initially clean Al(110) after adsorption of 8.9 I atoms per nm², 0.90 nm² cell by r2SCAN+rVV10 (remark: a rebuilt layer, which a real surface needn't reach; from a provisional projection) => initial-state average ICOHP of the back bonds to Al left unbroken, for surface Al that gains 1 added I neighbors -2.19 eV, final-state average ICOHP of the unbroken back bonds to Al of surface Al atoms having 1 added I neighbours -2.16 eV